Computed values

Crystal; Space group; Functional; Energy of formation [eV/atom]
triclinic Sc₆Nb₃C₈; P1̄; r²SCAN; -0.70
Y12AuNb3O28; P2; HSE06; -3.23
rhombohedral CsScS₂; R3̄m; r2SCAN+rVV10; -2.01
orthorhombic MgSe₂; Pnnm; r²SCAN; -0.95
triclinic Hf₂Ta₄Rh₅Ir₂Sb₇; P1; r²SCAN; -0.70
orthorhombic Ti₂V₅W₅Cd₆; Pmm2; r²SCAN; -0.03
triclinic MnAl₅F₁₈; P1̄; r2SCAN0; -3.80
orthorhombic Ba₃In₂As₄; Pnnm; HSEsol; -1.02